Cl-substituted H:Si(100)-(2×1) (5.1 Cl/nm² replacing H, originally one H per dimer atom), recoil ejection of SiCl from the surface, individual trajectory after a 9.554 eV surface-normal kick toward the vacuum on SiCl as a whole, linked to the slab by 3 Si–Si bonds, its Si located 1.93 Å below the uppermost atom, 1.18 nm² cell at 0 K by r2SCAN molecular dynamics -> SiCl center-of-mass kinetic energy along the surface normal at 9.71 fs 8.58 eV, SiCl center-of-mass kinetic energy along the surface normal at 20.17 fs 6.46 eV, SiCl center-of-mass kinetic energy along the surface normal at 33.78 fs 3.98 eV, SiCl center-of-mass kinetic energy along the surface normal at 49.14 fs 2.61 eV, SiCl center-of-mass kinetic energy along the surface normal at 68.94 fs 1.78 eV, SiCl center-of-mass kinetic energy along the surface normal at 93.14 fs 1.12 eV